According to r2SCAN+rVV10, the reaction In-O + HBr → In-Br + H-O of one molecule with one In-O bond in InGaZnO4 with an amorphous structure (representative In–O bond of 2.19 Å, attacked In 6-coordinated by O, leaving O bonded to 4 In at 108°, 112° and 139° to the bond, product state) (remark: a learned potential made the glass; other bonds change too; the molecule falls apart with no barrier; the attacked bond doesn't fully break) has an atoms-in-molecules (AIM) charge on the In undergoing attack of 1.94 e, a Bader charge on the leaving O atom of -1.25 e, a Bader charge on the Br atom of the molecule of -0.58 e and a net atomic charge of the transferred H from Bader analysis of 0.54 e.